Simulation summary

the gas-phase dissociation AsFBr⁺ → AsBr⁺ + F | ωB97M-V//ωB97X-D3(BJ) (remark: not checked against measurements) | dissociation energy at 0 K 4.37 eV
gas-phase dissociation ZrCl2(NEtMe)⁻ → ZrCl2 + NEtMe⁻ | ωB97M-V//ωB97X-D3(BJ) (remark: not checked against measurements) | dissociation energy at 0 K 4.33 eV